* amorphous HfTiO₄–GaP interface: r²SCAN (remark: a learned potential made the glass; this method failed its lab check) volumetric mass density of the gate dielectric 6.182 g/cm^3, gate dielectric optical permittivity ε_opt 4.397
* amorphous Ta₀.₇Y₀.₃O₂.₂–GaN interface: dielectric-dependent PBE0 (remark: a learned potential made the glass) calculated insulator band gap 5.853 eV
* Pnma Sb₂Se₃(100) covered by Pm3̄n V₃Sb(110): r²SCAN+rVV10 shortest interfacial contact distance 2.40 Å, interfacial dipole energy -0.98 eV
* P6₃mc MoN(112̄0) covered by P6₃mc AlN(112̄0): r²SCAN+rVV10 (remark: an idealized interface; this method failed its lab check) relaxed-ion A/C of the interface -0.2 m²/F, excess equivalent oxide thickness Δt_eq with ions relaxed in the field -0.1 Å
* V₃Pd–InGaP₂(001) interface: r²SCAN interface energy -0.18 J/m^2
* P3₁21 Te(101̄0)/P4₂/nmc HfO₂(001) heterojunction: r²SCAN+rVV10 with HSE06 band edges valence band offset ΔE_v (positive if lower in HfO₂) 3.96 eV, conduction band offset ΔE_c (positive if lower in HfO₂) -1.93 eV
* I-42d AgInTe2(110) on Pnma YF3(111): r²SCAN+rVV10 with HSE06 band edges valence band offset ΔE_v (positive if lower in YF₃) 5.74 eV, conduction band offset ΔE_c (positive if lower in YF₃) -3.78 eV
* Ti₄P₃–6H-SiC(0001) interface: r²SCAN interface energy 2.01 J/m^2